Calculations on the solute element In at the (111)-oriented free surface of rhodium metal (Rh) (#225) (hcp-site indium adatoms on the 12.3 Å wide terraces of non-reconstructed vicinal (332), spaced 8.0 Å apart parallel to the close-packed B step with triangular microfacets) with PBEsol yield a height relative to the unrelaxed terrace of 2.14 Å and a d_min(In-Rh) of 2.70 Å.